* trigonal Ba<sub>3</sub>OSe<sub>2</sub> (No. 164): r2SCAN conduction-band effective mass 0.45 mₑ
* rhombohedral ordered Sr<sub>0.5</sub>Ca<sub>0.5</sub>Br (No. 166), [1-100] axis strained uniaxially by +1.5%: BLYP calculated E<sub>gap</sub> 0.00 eV
* Ca2CuB (R3m, #160): rev-vdW-DF2 (remark: doubtful: it includes the strain energy of another functional's geometry) formation enthalpy 0.02 eV/atom
* hexagonal magnesium titanium tin carbide (MgTi<sub>4</sub>SnC<sub>2</sub>) (No. 187): HSE06 (remark: doubtful: it includes the strain energy of another functional's geometry) formation enthalpy -0.71 eV/atom
* trigonal KCdSbCl<sub>6</sub> (No. 149), -3% biaxial (0001) strain at constant perpendicular cell length: HSE06 lowest zone-centre optic mode frequency (negative when imaginary) 27.20 cm⁻¹
* trigonal TiPt<sub>2</sub>S<sub>3</sub>Se<sub>3</sub> (No. 156): r2SCAN+rVV10 (remark: doubtful: it includes the strain energy of another functional's geometry) formation enthalpy -0.78 eV/atom
* tetragonal ordered Hf<sub>0.75</sub>Zr<sub>0.25</sub>VGe (No. 107): HSE12 V/N 16.4 Å3/atom
* LaOsSi3 (I4mm), -1% biaxial strain in the (001) plane: PET-OMat-S (machine-learned potential) ΔE vs. the undeformed cell 2.464 meV/atom, ⟨σ<sub>∥</sub>⟩ (tension positive) -2.132 GPa
* ReB2 (R-3m), -1.6% biaxial strain in the (10-10) plane: PBEsol density of states N(E) averaged over approximately E<sub>F</sub> ± 0.2 eV 0.269 states/eV per atom, ΔE vs. the undeformed cell 10.72 meV/atom, ⟨σ<sub>∥</sub>⟩ (tension positive) -12.43 GPa
* rhombohedral ordered Ba<sub>0.5</sub>Sr<sub>0.5</sub>Te (No. 166): SG4 (remark: without LO-TO splitting) ω<sub>max</sub>(Γ) 134 cm⁻¹
* tetragonal intermetallic NbMo<sub>5</sub>Ir<sub>2</sub> (No. 115): MS2 density of states N(E) averaged over approximately E<sub>F</sub> ± 0.2 eV 1.110 states/eV per atom
* tetragonal ordered Cs<sub>2</sub>Te<sub>0.5</sub>Se<sub>0.5</sub> (No. 123): LDA (VWN) (remark: doubtful) orientationally averaged effective hole mass (harmonic average) 2.016 mₑ
* trigonal ordered Sn<sub>0.125</sub>Si<sub>0.875</sub> (No. 156), [1-100] axis strained uniaxially by -1.6%: r2SCAN calculated E<sub>gap</sub> 0.00 eV
* KIrS2 (R3m), +3% uniaxial strain along [0001]: PET-OMAD-S+D3(BJ) (machine-learned potential) (remark: without LO-TO splitting) ω<sub>max</sub>(Γ) 352 cm⁻¹
* orthorhombic hafnium tantalum titanium nitride (HfTaTi<sub>2</sub>N<sub>4</sub>) (No. 25), lattice parameters set to HfZrTi<sub>2</sub>N<sub>4</sub> values: r2SCAN+D3(BJ)+SOC density of states N(E) averaged over approximately E<sub>F</sub> ± 0.2 eV 0.403 states/eV per atom
* KNO3 (R3m): PBEsol conduction-band effective mass 2.53 mₑ
* rhombohedral titanium chromium carbide (TiCrC<sub>2</sub>) (No. 160): LDA (remark: doubtful: it includes the strain energy of another functional's geometry) formation enthalpy -0.45 eV/atom
* orthorhombic ordered Ga<sub>0.75</sub>Al<sub>0.25</sub>P<sub>0.25</sub>As<sub>0.75</sub> (No. 25): DD-r2SCANH calculated E<sub>gap</sub> 1.94 eV
* cubic intermetallic MgInCu<sub>4</sub> (No. 216): MS-B86bl density of states N(E) averaged over approximately E<sub>F</sub> ± 0.2 eV 0.452 states/eV per atom
* monoclinic hafnium titanium telluride (Hf<sub>2</sub>TiTe<sub>6</sub>) (No. 12): rVV10 V/N 30.3 Å3/atom
* Pb5GeTe6 (C2/m): SCAN+rVV10 (remark: doubtful) orientationally averaged effective hole mass (harmonic average) 0.089 mₑ
* trigonal ordered AlP<sub>0.875</sub>As<sub>0.125</sub> (No. 156): PET-OMat-S (machine-learned potential) bulk modulus B<sub>0</sub> 80 GPa
* triclinic ordered BeZn<sub>0.5</sub>Cd<sub>1.5</sub>Te<sub>3</sub> (No. 1): PBEsol one-third of the trace of the high-frequency dielectric tensor 8.560, direction-averaged n(0) 2.926
* monoclinic ordered Pb<sub>2</sub>SnSe<sub>0.5</sub>S<sub>0.5</sub>Te<sub>2</sub> (No. 8): SG4 Pb<sub>2</sub>SnSeTe<sub>2</sub>–Pb<sub>2</sub>SnSTe<sub>2</sub> mixing energy (P3m1 endmembers as reference) 0.833 meV/atom